DFT results

crystal & symmetry & functional & remark & top optical phonon [cm⁻¹] \\
\hline
Sn$_{3}$SiO$_{8}$ & R-3, rhombohedral & MACE-MPA-0 (machine-learned potential) & without LO-TO splitting & 708 \\